When the Sc_Hf–C_O pair in monoclinic HfO₂ (space group P2₁/c) (charge 0, spin 1/2, on the O site with 3 Hf at a mean 2.08 Å, about C1 symmetry, nucleus: Hf with 7 O at 2.03 to 2.23 Å, 3.13 Å from the atom with the most spin) is calculated with r2SCAN on HSE06 geometries (remark: the isotropic part lacks core polarization), the A_iso(¹⁷⁷Hf) is 25.0 MHz and the axial part (A∥ − A_iso)/2 of the ¹⁷⁷Hf hyperfine tensor is 1.50 MHz.